r2SCAN run on Ba₃B₁₉O₇ in C2, No. 5 finished: bulk modulus B0 = 151 GPa
r²SCAN+rVV10 run on Zr₂PON in Pbca, No. 61 finished: net magnetization = 0.00 Bohr magnetons per atom
r²SCAN+U run on rhombohedral BiFeO3 in R3c finished: net magnetization = 0.00 Bohr magnetons per atom; vs measured: BiFeO3 (perovskite): saturation moment per atom 0.01 μB (in a saturating field, 5 K, weak ferromagnetism of canted antiferromagnet, epitaxial film, SQUID magnetometry)
r2SCAN run on Mo₂SiO₅ in P1̄, No. 2 finished: volume per atom = 11.2 Å³ per atom
r²SCAN+U run on Fe₃GaO₆ in Ima2, No. 46 finished: bulk modulus B0 = 175 GPa
r²SCAN+rVV10 run on La₂Co₂S₅ in P4̄m2, No. 115 finished: net magnetization = 0.00 Bohr magnetons per atom
r²SCAN+rVV10 run on Fr₂RaSrBi₂ in P4̄m2, No. 115 finished: net magnetization = 0.00 Bohr magnetons per atom
r2SCAN run on Ba₃Si₂B₆O₁₆ in P1̄, No. 2 finished: net magnetization = 0.00 Bohr magnetons per atom
r2SCAN run on Fe₄Ni₄N in I4/mmm, No. 139 finished: net magnetization = 1.50 Bohr magnetons per atom
HSE06, with r²SCAN's spin-orbit correction run on Rb₇K₂Pt₂C₄I₅ in C2/m, No. 12, light: sun, lifetime: 1, gap: HSE06, bands: semilocal, hole mobility: 1 (remark: with an input set by hand) finished: computed cell absorber Eg = 1.55 eV
r2SCAN run on Sr₃Sc₂O₆ in R3̄c, No. 167, (112̄0) surface plane finished: surface energy σ = 1.01 J m⁻²
r²SCAN+rVV10 run on Ni₃CuGaGe₃ in Pm, No. 6 finished: net magnetization = 0.00 Bohr magnetons per atom
r2SCAN run on Pr₂Co₂Al in C2/c, No. 15 finished: bulk modulus B0 = 66 GPa
r2SCAN run on Mg₇Si₂Sb₂ in Cmm2, No. 35 finished: net magnetization = 0.00 Bohr magnetons per atom
r²SCAN+rVV10 run on NaCdBi in Pnma, No. 62 finished: shear modulus = 13 GPa, tensile modulus = 34 GPa
r²SCAN+rVV10 run on Y2Ni2S5 in P42/m finished: volume per atom = 19.1 Å³ per atom
r²SCAN+rVV10 run on cubic GeV₄S₈ finished: D_calc = 3.84 g/cm3, cohesive energy Ec = 4.78 eV atom⁻¹; vs measured: density 3.932 g/cm³ (cubic, calculated from X-ray cell)
r²SCAN+rVV10 run on NbMn₂C₂ in P3̄, No. 147 finished: computed electronic band gap = 0.00 eV
r2SCAN run on Fe₄Pt₂CuGa in I4/mmm, No. 139 finished: net magnetization = 1.51 Bohr magnetons per atom
r²SCAN+rVV10 run on La₂CoSb₃ in P1̄, No. 2 finished: D_calc = 6.79 g/cm3, decomposition energy (negative if stable) = 245 meV per atom, cohesive energy Ec = 4.44 eV atom⁻¹, DOS(EF) = 0.16 per eV per atom
r2SCAN run on FeAuSi₂ in R3̄m, No. 166 (remark: the magnetic order is undecided) finished: site magnetic moment (max.) = 1.72 Bohr magnetons, μ_0M_s = 0.00 T, magnitude of the spin polarization at the Fermi level = 0.00 %, E(lowest non-FM order) − E(FM) = 0.0 meV per magnetic atom
r²SCAN+rVV10 run on SnOS in P2/m finished: net magnetization = 0.00 Bohr magnetons per atom
r2SCAN run on Mn₂IrAl in Cmcm, No. 63 finished: volume per atom = 13.9 Å³ per atom
r²SCAN+rVV10 run on Mn₅AgAs₂ in Pmmn, No. 59 finished: site magnetic moment (max.) = 4.00 Bohr magnetons, μ_0M_s = 0.09 T, magnitude of the spin polarization at the Fermi level = 7 %, E(lowest non-FM order) − E(FM) = -141 meV per magnetic atom